DFT results

Crystal & Space group & System & Method & Average DOS within approximately ±0.4 eV of the Fermi level [states/eV per atom] \\
\hline
Sr$_2$TiTaO$_6$ & No. 225 & - & r2SCAN+SOC & 0.208 \\
Ni$_6$HfGe$_4$ & No. 187 & V$_\text{Ge}^{×}$ (6-fold site), 33-atom simulation cell & GGA-PBEsol & 0.560 \\